At the HSE06+D3 level, wurtzite CdSe [P63mc] shows a lattice constant a of 4.282 Å and a lattice parameter c of 6.994 Å. Experimentally, it has a = 4.3 Å (hexagonal, point group 6mm, single crystal).